{"compound": "otherwise H-covered Si(110)", "system": "band of the antisymmetric deformation of SiH3 bonded to Si (2 modes per cell) at the reacting site before the step Si2H5* → SiH* + SiH4(g) (at two bonded surface atoms (Si-Si2H5 and Si-H)), 1.3 nm² cell", "method": "rev-vdW-DF2", "harmonic freq. (intensity-weighted avg.) [cm⁻¹]": 912}